DFT results

ZrHfSe2Te2 [P2/m], two-dimensional structure, 2-layer slab / DFT-r2SCAN (remark: doubtful) / E_vac − EF: 5.05 eV
Zr2NbN3 [P-3m1], (10-10) surface, 11.0 Å film / DFT-PBE / E_vac − EF: 3.79 eV
Ru3Pt [Imm2], (100) surface, 6.8 Å film / DFT-r2SCAN / E_vac − EF: 4.83 eV
L11 PtCu [R-3m], (10-10) surface, 6.3 Å film / DFT-PBE / E_vac − EF: 5.13 eV
MnP-type NiGe(001), 11.5 Å thick film / DFT-PBEsol / E_vac − EF: 4.45 eV
Li2AgSn2 [I41/amd], (001) surface, 9.9 Å film / WC / E_vac − EF: 3.95 eV
Sc2YN3(10-10) [P-3m1], 11.3 Å thick film / DFT-r2SCAN / E_vac − EF: 3.60 eV
Al2NiCo(110) [P4/mmm], 6.0 Å thick film / RPBE / E_vac − EF: 4.67 eV